crystal  system  theory  remark  d$_{min}$(Cl_molecule–H_inhibitor) [Å]  height of the precursor's Mo relative to the undisturbed layer's topmost non-H atom [Å]  q$_{Bader}$ of the adsorbed molecule [e]
clean TiN (100) facet  MoCl5 adsorbed on a full inhibitor layer of aniline (bound by aniline → C6H6N* + ½ H2; 4.5 per nm²), 1.78 nm² supercell  r2SCAN+rVV10  it binds more strongly between the inhibitors; its electronic state is in doubt; the adsorbed precursor is ionized, so this holds only at about one per cell  2.63  3.5  -0.64